Calculated properties

bare Cu(111), RuO4 adsorbed on a full inhibitor layer of 1-hexyne (bound by BuCCH → C6H9* + ½ H2; 6.1 per nm²), 1.48 nm² cell, gas at 10 Pa / transition-state theory on rev-vdW-DF2//r2SCAN+rVV10 (remark: not checked against measurements; each molecule is taken to wait as the bound ion; it binds more strongly between the inhibitors; the adsorbed precursor is ionized, so this holds only at about one per cell; with estimated vibrations) / log10(equilibrium coverage) of the molecularly adsorbed species at 250 °C, as a fraction of sites and with reactions neglected -3.2
hydroxylated m-ZrO$_{2}$(-111) with 4.5 × 10¹⁴ bridging OH/cm², reaction O-H* + HfCl4 → O-HfCl3* + HCl at a full inhibitor layer of butanethiol (bound by BuSH + OH* → C4H9S* + H2O; 3.0 per nm²), less one molecule per cell,, at a gas pressure of 10 Pa, in a 1.33 nm² simulation cell / transition-state theory on rev-vdW-DF2//r2SCAN+rVV10 (remark: not checked against measurements; from a constrained structure, not a true saddle; the products lie above the transition state; with estimated vibrations) / Arrhenius activation energy referenced to the adsorbed state at 250 °C 0.75 eV / decadic logarithm of the rate coefficient in s⁻¹ for reaction out of the adsorbed state at 250 °C 5.8 / log10 γ (γ = reaction probability per collision) at 250 °C 0.0
Σ41 (910)[001] symmetric tilt grain boundary in fcc Al / r2SCAN meta-GGA (remark: not checked against measurements) / energy per unit area to cleave the defect-free crystal along the boundary planes 2.22 J m-2
the gas-phase reaction Al(CH3)BrCl → Al(CH3)Br + Cl / ωB97M-V//PBE0-D3(BJ) (remark: not checked against measurements) / ΔH$_{rxn}$ at 298 K 500.7 kJ mol⁻¹
rutile MgF$_{2}$ (space group P4$_{2}$/mnm), Mg-site P ($\mathrm{P_{Mg}}$) / r2SCAN meta-GGA / local magnetic moment on the P atom in charge state 0, within its PAW sphere 0.44 μB / local magnetic moment on the P atom in charge state -2, within its PAW sphere 0.36 μB
(001)-oriented SrRuO$_{3}$/P4mm-PbTiO$_{3}$/SrRuO$_{3}$ heterostructure with SrO-terminated electrodes under short-circuit boundary conditions, 17 cation planes thick, ending in TiO2, cubic perovskite SrRuO3 strained to fit the film, abrupt single-domain model, with Zr in place of all the outermost cations at its top interface, at the top electrode / PBEsol on r2SCAN+rVV10 geometries (remark: the same calculation in r2SCAN+rVV10 missed its lab check; sensitive to spin; a band edge is near the Fermi level in r2SCAN+rVV10, so carriers may spill into the film; carriers spilled into the film in r2SCAN+rVV10, so barriers and fields reflect a pinned band edge, not the interface; includes any change in the interface's bonding) / electron barrier change ΔΦ$_{n}$ upon polarization switching (away from the electrode minus toward it) 0.73 eV
gaseous Pt(CO)3(PH3), name: tricarbonyl(phosphine)platinum / r2SCAN-D4//ωB97X-D3(BJ) (remark: not checked against measurements) / first vertical ionization energy 8.49 eV / IP_ad 7.83 eV / adiabatic electron affinity (anion is a weakly bound complex of fragments) 1.08 eV / negative-ion vertical detachment energy (ion made up of loosely held fragments) 1.70 eV
ordered Hf$_{0.5}$Zr$_{0.5}$O$_{2}$ (space group Pc), Hf-site Cu ($\mathrm{Cu_{Hf}}$), spin state with total moment 3 μB for defect charge 0 and 2 μB for defect charge -1 / HSE06 hybrid DFT (remark: the same atoms are lower as another defect; the spin is unsure; such values missed their lab check) / ΔE$_{rel}$ at q = 0, initial geometry q = -1 1.11 eV / S$_{HR}$ in charge state 0, from the geometry of charge state -1 35 / effective phonon frequency ħΩ for charge state 0 in the 0/-1 configuration coordinate diagram 27 meV / ΔE$_{rel}$ at q = -1, initial geometry q = 0 1.17 eV / S$_{HR}$ in charge state -1, from the geometry of charge state 0 34 / effective phonon frequency ħΩ for charge state -1 in the 0/-1 configuration coordinate diagram 29 meV